We ran SCAN+rVV10 on the (10-10) surface of ScIn2N3 [P-3m1] (8.5 Å film) (remark: doubtful: it includes the strain energy of another functional's geometry) and found that its surface energy σ is 2.89 J m⁻².
When AgTlI2(1 0 0) surface [I4/mcm] (4.1 Å film) is calculated with r²SCAN+SOC (remark: doubtful: it includes the strain energy of another functional's geometry), the surface energy σ is 0.14 J m⁻².
We ran PBEsol on LiAuS2(1 0 0) surface [C2/m] (13.4 Å film) and found that its surface energy σ is 0.24 J m⁻².
When Nb2Co3Ag(0 1 0) surface [Ama2] (4.1 Å film) is calculated with PET-OMat-S (machine-learned potential), the surface energy σ is 1.89 J m⁻².
When TiPd2In(11-20) surface [P63/mmc] (8.7 Å film) is calculated with BEEF-vdW (remark: doubtful: it includes the strain energy of another functional's geometry), the surface energy σ is 1.38 J m⁻².
We ran PBEsol on CuBiO2(0 1 0) surface [C2/m] (3.6 Å film) and found that its surface energy σ is 0.26 J m⁻².
We ran WC on Nb2CrRu(1 1 0) surface [P4/mmm] (8.7 Å film) (remark: doubtful: it includes the strain energy of another functional's geometry) and found that its surface energy σ is 2.95 J m⁻².
When the (101) surface of Ru2IrSi3 [P4/mmm] (11.2 Å film) is calculated with r²SCAN+SOC (remark: doubtful: it includes the strain energy of another functional's geometry), the surface energy σ is 1.61 J m⁻².
When Ba2MgSn6(11-20) surface [P-3m1] (6.9 Å film) is calculated with r²SCAN, the surface energy σ is 0.53 J m⁻².
When the (110) surface of Ca4Au5In [P4/mmm] (5.0 Å film) is calculated with PBEsol, the surface energy σ is 0.63 J m⁻².
We ran LDA+U on LiMnF4(0 0 1) surface [P21/c] (13.1 Å film) (remark: doubtful: it includes the strain energy of another functional's geometry) and found that its surface energy σ is 0.61 J m⁻².
We ran PBEsol on Ir2Co3(1 1 0) surface [I4/mmm] (7.5 Å film) and found that its surface energy σ is 3.05 J m⁻².
We ran HSE06 on UCu2P2(11-20) surface [P-3m1] (3.8 Å film) (remark: doubtful: it includes the strain energy of another functional's geometry) and found that its surface energy σ is 1.02 J m⁻².
When MoCo3Si5(11-20) surface [P3m1] (5.7 Å film) is calculated with r²SCAN, the surface energy σ is 2.18 J m⁻².
When AuAsO4(1 0 0) surface [I-4] (15.1 Å film) is calculated with r²SCAN, the surface energy σ is 0.45 J m⁻².
When AlBN2(0 1 0) surface [Pc] (5.6 Å film) is calculated with SevenNet-0 (machine-learned potential), the surface energy σ is 1.81 J m⁻².
When the (10-10) surface of AuBi [P63/mmc] (7.9 Å film) is calculated with HSEsol (remark: doubtful: it includes the strain energy of another functional's geometry), the surface energy σ is 0.46 J m⁻².
We ran r²SCAN on V2IrC(11-20) surface [P63/mmc] (7.1 Å film) and found that its surface energy σ is 3.23 J m⁻².
We ran r²SCAN+D3(BJ) on BaIrSnGe(1 0 0) surface [P4/nmm] (8.4 Å film) and found that its surface energy σ is 0.83 J m⁻².
When delafossite CuAlO2(11-20) surface [R-3m] (5.7 Å film) is calculated with r²SCAN+D3(BJ), the surface energy σ is 1.73 J m⁻².
When Sr3Au2Ga4(1 1 0) surface [C2/m] (8.3 Å film) is calculated with r²SCAN+SOC (remark: doubtful: it includes the strain energy of another functional's geometry), the surface energy σ is 0.87 J m⁻².
When TaSe4(1 1 0) surface [P4/mcc] (8.3 Å film) is calculated with GAM (remark: doubtful: it includes the strain energy of another functional's geometry), the surface energy σ is -0.13 J m⁻².
We ran MACE-MPA-0 (machine-learned potential) on Rb2LiAlH6(1 1 0) surface [Fm-3m] (11.3 Å film) and found that its surface energy σ is 0.37 J m⁻².
We ran SevenNet-l3i5 (machine-learned potential) on ScTiAg4(1 1 0) surface [P4/mmm] (9.7 Å film) and found that its surface energy σ is 0.87 J m⁻².
When TaNb4Si3(1 0 1) surface [I4/mcm] (9.0 Å film) is calculated with BEEF-vdW (remark: doubtful: it includes the strain energy of another functional's geometry), the surface energy σ is 2.34 J m⁻².
When WSb2S(1 1 0) surface [C2/m] (12.5 Å film) is calculated with HSE06 (remark: doubtful: it includes the strain energy of another functional's geometry), the surface energy σ is 0.88 J m⁻².
We ran PET-OMat-S (machine-learned potential) on the (100) surface of WSi2C3 [I-4m2] (4.7 Å film) and found that its surface energy σ is 1.89 J m⁻².
We ran r²SCAN on TaIr2Cu(1 0 0) surface [I4/mmm] (4.0 Å film) and found that its surface energy σ is 2.91 J m⁻².
When the (001) surface of LiAlH4 [I41/a] (10.4 Å film) is calculated with r²SCAN, the surface energy σ is 0.15 J m⁻².
We ran EAM (force field) on the (10-10) surface of WCo [R-3m] (3.9 Å film) and found that its surface energy σ is 2.38 J m⁻².
When Pt(1 1 0) surface [I4/mmm] (7.1 Å film) is calculated with HSE06 (remark: doubtful: it includes the strain energy of another functional's geometry), the surface energy σ is 1.59 J m⁻². Measurements on Pt (Fm-3m) find a mean surface energy of 2.28 J/m² (polycrystal).
We ran PBEsol on Ga2Sn2Bi(1 0 1) surface [I4/mmm] (3.8 Å film) and found that its surface energy σ is 0.62 J m⁻².